Calculations on a Cr atom (in C5CrO5; bonded to 5 C, and to 2 Cu of the surface) of reacted Cr(CO)6 (split into C5CrO5 (on Cu) and CO (on Cu)) on adsorbate-free Cu (111) facet (at a coverage of 1.14/nm²) with RPBE ΔSCF on r2SCAN+rVV10 geometries (remark: not checked against measurements; other products may be lower; less sure for a transition metal in a compound) yield a core-level Cr 2p3/2 binding-energy shift (relative to Cr bonded to 6 C in gaseous Cr(CO)6, after adding the adsorbate-free surface's work function) of -2.60 eV.